{"formula": "Ag8Mg3Ga4NbF28", "sg": "P1", "xc": "HSE06", "calculated min. direct gap [eV]": 2.45}
{"formula": "CrB-type NiB", "case": "(111) face", "xc": "r2SCAN", "remark": "on (111), next to B and Ni, at a higher saddle than the lowest, with the bond at 1.85 Å", "r2SCAN transition-state energy for N₂ dissociation [eV]": 1.869}
{"formula": "Hf₂ZrN₂", "sg": "R3̄m", "xc": "r2SCAN+rVV10", "ρ_calc [g/cm³]": 11.32, "decomposition energy (negative if stable) [meV atom⁻¹]": -2, "cohesive energy Ec [eV atom⁻¹]": 7.47, "DOS(EF) [per eV per atom]": 0.27}
{"formula": "PbLaO", "sg": "P4/nmm", "case": "(001) face", "xc": "r2SCAN", "γ_surf [J/m^2]": 0.74}